Computed values

Task: estimate the optPBE-vdW result for the (100) face of CdSnZn2Te4 (space group C2/m) (20.5 Å thick film) (remark: doubtful: it includes the strain energy of another functional's geometry).
Answer: surface energy 0.3 J/m2

Task: estimate the MACE-MPA-0 (machine-learned potential) result for the (100) surface of BaZrN2 (space group P4/nmm) (4.1 Å film).
Answer: surface energy 0.7 J/m2

Task: estimate the hybrid DFT (HSE06) result for the (010) face of CoNi2Te2 (space group Ibam) (15.5 Å thick film) (remark: doubtful: it includes the strain energy of another functional's geometry).
Answer: surface energy 0.4 J/m2

Q: What does DFT (PBEsol) give for the (10-10) face of MgZn5Se4Te2 (space group P31m) (18.5 Å thick film)?
A: The surface energy is 0.3 J/m2.

Q: What does rev-vdW-DF2 give for the (10-10) face of HfPdSi (space group P-62m) (18.9 Å thick film) (remark: doubtful: it includes the strain energy of another functional's geometry)?
A: The surface energy is 2.2 J/m2.

Task: estimate the MACE-MPA-0 (machine-learned potential) result for the (110) face of V2Ni3 (space group Cmcm) (8.3 Å thick film).
Answer: surface energy 2.5 J/m2

Q: What does DFT (PBEsol) give for the (110) surface of TiNbVIr (space group F-43m) (8.7 Å film)?
A: The surface energy is 2.7 J/m2.

Task: estimate the r2SCAN+SOC result for the (110) surface of CrPd4 (space group I4/m) (4.3 Å film) (remark: not the ground state).
Answer: surface energy 1.9 J/m2

Task: estimate the DFT (r2SCAN) result for the (001) face of YNbSi (space group P4/nmm) (15.4 Å thick film).
Answer: surface energy 0.9 J/m2

Task: estimate the DFT-LDA result for the (11-20) face of YNi4ZnSn2 (space group R-3m) (4.2 Å thick film) (remark: doubtful: it includes the strain energy of another functional's geometry).
Answer: surface energy 1.7 J/m2

Q: What does HSE12s give for the (110) face of Ba3Pd2Ge4 (space group C2/m) (4.0 Å thick film) (remark: doubtful: it includes the strain energy of another functional's geometry)?
A: The surface energy is 0.6 J/m2.

Task: estimate the PET-OMat-S (machine-learned potential) result for the (101) surface of SmCoSb2 (space group P4/nmm) (7.8 Å film).
Answer: surface energy 0.7 J/m2

Task: estimate the r2SCAN+SOC result for the (110) face of TiPt2Al (space group P4/mmm) (4.0 Å thick film) (remark: doubtful: it includes the strain energy of another functional's geometry).
Answer: surface energy 1.9 J/m2

Task: estimate the DFT-LDA result for the (11-20) face of CaCuAs (space group P-6m2) (6.1 Å thick film) (remark: doubtful: it includes the strain energy of another functional's geometry).
Answer: surface energy 1.2 J/m2

Q: What does r2SCAN+SOC give for the (010) face of Hf3NbCN2 (space group Imm2) (9.0 Å thick film) (remark: doubtful: it includes the strain energy of another functional's geometry)?
A: The surface energy is 1.6 J/m2.

Task: estimate the vdW-DF2 result for the (100) face of NbSn2 (space group I4/mmm) (9.1 Å thick film) (remark: doubtful: it includes the strain energy of another functional's geometry).
Answer: surface energy 1.0 J/m2